{"formula": "TaTe5", "sg": "Cmcm", "case": "ultrathin sheet, 1 layer", "xc": "optB88-vdW", "workfunction [eV]": 4.25}
{"formula": "ZrCu2Ga", "sg": "Fm-3m", "case": "(110)-oriented surface, 4.3 Å film", "xc": "DFT (r2SCAN)", "workfunction [eV]": 4.23}